DFT results

rev-vdW-DF2 predicts that InNaO in P4/mmm (-1% biaxial strain in the (001) plane) has a density of states N(E) averaged over approximately E_F ± 0.2 eV of 0.228 states/eV per atom, a mean Fermi speed of 5.703 10⁵ m/s, an energy relative to the unstrained structure of 1.053 meV atom⁻¹ and an average in-plane normal stress (+ tensile, − compressive) of -0.987 GPa.
LAK predicts that Zr₆NiZn in Pm3̄ has a density of states N(E) averaged over approximately E_F ± 0.2 eV of 1.137 states/eV per atom.